## orthorhombic calcium indium sulfide (CaIn2S4) (Cccm), antisite Ca on the In sublattice
HSE06 results
transition level (+1/−1) above Ev: 0.75 eV
transition level (+1/−1) below Ec: 2.35 eV

## Mg2AsN3 (Cmc21), Mg vacancy
r²SCAN with HSE06 band edges results
remark: further charges may be stable
acceptor level (0/−1) above Ev: 1.76 eV
acceptor level (0/−1) below Ec: 2.34 eV
double acceptor level (−1/−2) above Ev: 1.86 eV
double acceptor level (−1/−2) below Ec: 2.24 eV

## monoclinic hafnia (P2_1/c), Hf vacancy
HSE06 results
remark: the host may rearrange around v_Hf(-1); v_Hf(-4) may not be converged
transition level (−1/−4) above Ev: 2.08 eV
transition level (−1/−4) below Ec: 3.61 eV

## tetragonal MgIn2SnAs4 (I-42m), Li dopant on a Mg site
r²SCAN+rVV10 with HSE06 band edges results
acceptor level (0/−1) above Ev: 0.03 eV
acceptor level (0/−1) below Ec: 0.89 eV